First-principles data

Formula, Space group, Method, Incompressibility [GPa]
MgSc2Se4, No. 111, PBEsol, 27